RPBE run on diffusion of Ar along the Rh(111)–α-Al2O3(0001) coincidence boundary, Al2O3 being Al-terminated, matched at 3:1 surface cells, rotated by 30°, Al2O3 strained by -2.2% and -2.2% (remark: the same calculation in r2SCAN missed its lab check; an idealized interface; the cell's two interfaces act on each other across the thin layer) finished: migration energy of the substitutional argon–rhodium vacancy complex along [-101] = 2.07 eV, migration energy of the substitutional argon–rhodium vacancy complex along [1-21] = 2.07 eV